Within DFT (r2SCAN), ScMn<sub>2</sub>Al<sub>5</sub> intermetallic (I4/mmm) (no spin) is found to have a ρ of 4.07 g/cm³, a cohesive energy (E<sub>coh</sub>) of 3.70 eV atom⁻¹ and a D(E<sub>F</sub>) of 0.456 per eV per atom. Within DFT (r2SCAN), K<sub>2</sub>GeTe<sub>3</sub>O<sub>12</sub> (R-3m) is found to have a ρ of 4.86 g/cm³, an energy above the convex hull of competing phases of -63 meV/atom and a cohesive energy (E<sub>coh</sub>) of 4.00 eV atom⁻¹. pyrite-type ruthenium diselenide was studied in DFT (r2SCAN), where its ρ equals 8.09 g/cm³ and its cohesive energy (E<sub>coh</sub>) equals 4.31 eV atom⁻¹. Experiment gives it a density of 8.25 g/cm³ (pyrite) and a cohesive energy of 4.59 eV per atom (heats of formation). K3TaTe2Se2 (Pnma) was studied in r2SCAN+rVV10, where its ρ equals 4.16 g/cm³, its energy above the convex hull of competing phases equals -9 meV/atom and its cohesive energy (E<sub>coh</sub>) equals 3.83 eV atom⁻¹. Mn<sub>2</sub>Co<sub>3</sub>Si (manganese cobalt silicide) (Cmmm) was studied in DFT (r2SCAN), where its ρ equals 7.82 g/cm³, its energy above the convex hull of competing phases equals 59 meV/atom, its cohesive energy (E<sub>coh</sub>) equals 4.53 eV atom⁻¹ and its D(E<sub>F</sub>) equals 0.41 per eV per atom. Within r2SCAN+D4, GaSe<sub>2</sub> (gallium selenide) (P-1) is found to have a ρ of 4.87 g/cm³ and an energy above the convex hull of competing phases of 89 meV/atom. Within DFT (r2SCAN), pseudobrookite iron(III) titanate is found to have a ρ of 4.39 g/cm³, an energy above the convex hull of competing phases of 37 meV/atom and a cohesive energy (E<sub>coh</sub>) of 5.79 eV atom⁻¹. In experiments on Fe2TiO5 (Cmcm), the density is 4.36 g/cm³ (pseudobrookite). cubic perovskite caesium calcium fluoride was studied in DFT (r2SCAN), where its ρ equals 4.15 g/cm³, its energy above the convex hull of competing phases equals -11 meV/atom and its cohesive energy (E<sub>coh</sub>) equals 4.82 eV atom⁻¹. Zr<sub>6</sub>TiN<sub>8</sub> (zirconium titanium nitride) (Fm-3m) was studied in DFT (r2SCAN), where its ρ equals 6.37 g/cm³, its cohesive energy (E<sub>coh</sub>) equals 7.03 eV atom⁻¹ and its D(E<sub>F</sub>) equals 0.244 per eV per atom. NdAu2Al3 (P6/mmm) was studied in DFT (r2SCAN), where its ρ equals 8.95 g/cm³, its energy above the convex hull of competing phases equals 43 meV/atom and its D(E<sub>F</sub>) equals 0.27 per eV per atom. SrY intermetallic (P-3m1) was studied in DFT (r2SCAN), where its ρ equals 3.48 g/cm³, its energy above the convex hull of competing phases equals 129 meV/atom, its cohesive energy (E<sub>coh</sub>) equals 2.83 eV atom⁻¹ and its D(E<sub>F</sub>) equals 0.80 per eV per atom. YCoBN (P4/nmm) was studied in DFT (r2SCAN), where its ρ equals 6.40 g/cm³, its energy above the convex hull of competing phases equals -6 meV/atom, its cohesive energy (E<sub>coh</sub>) equals 6.11 eV atom⁻¹ and its D(E<sub>F</sub>) equals 0.23 per eV per atom.